Simulation summary

Formula	Symmetry	Method	Volume [Å³ per atom]
YScAu2Ge2	P3m1	PET-MAD-S 1.6 (machine-learned potential)	20